Simulation summary

## AlGa2Te3 [C2/m]
r2SCAN+rVV10 shifted to the HSE06 gap results
long-wavelength refractive index: 2.91
electronic dielectric constant: 8.45
real part of the complex refractive index at 589 nm: 3.33
long-wavelength Δn: 0.067
optical birefringence at 589 nm: 0.095
photon energy hν at the 1 per micron onset of direct absorption: 1.97 eV